Calculated properties

When Cs2KAu3C6 (C2/m) is calculated with r2SCAN+rVV10 (remark: doubtful: it includes the strain energy of another functional's geometry), the CsAuC2–KAuC2 mixing energy (P4/mmm endmembers as reference) is 10.99 meV atom⁻¹.